With HSE06, we obtain for FeRh₂In [P4/mmm] a bulk modulus of 188 GPa. With SevenNet-0 (machine-learned potential), we obtain for Sc2CuO4 [P4/ncc] (remark: not the ground state) a bulk modulus of 137 GPa. With PBEsol, we obtain for Na₂LaSbTe₄ [P2/m] a bulk modulus of 30 GPa. Calculations on Sn4GeSi3 [Cm] with PBEsol yield a bulk modulus of 60 GPa. Calculations on ZnNiP [I4/mmm] with PBEsol yield a bulk modulus of 144 GPa. With PET-OMAD-S (machine-learned potential), we obtain for Na₂MgGeTe₄ [I4̄2m] a bulk modulus of 22 GPa. Calculations on Ca₃Sn₂PbTe₆ [C2/m] with PET-OMat-S (machine-learned potential) yield a bulk modulus of 39 GPa. Calculations on ZrW₂C [P6₃/mmc] with PET-OMat-S (machine-learned potential) yield a bulk modulus of 197 GPa. Calculations on MgAg₂SiS₄ [P4̄2m] with PBEsol yield a bulk modulus of 67 GPa. With SevenNet-0 (machine-learned potential), we obtain for Mg₂Sc₆CO [Fm3̄m] a bulk modulus of 105 GPa. Calculations on ordered AgI₀.₂₅Cl₀.₂₅Br₀.₅ [I4̄] with PBEsol yield a bulk modulus of 36 GPa. Calculations on FeSeS [Pmn21] with PBEsol yield a bulk modulus of 154 GPa.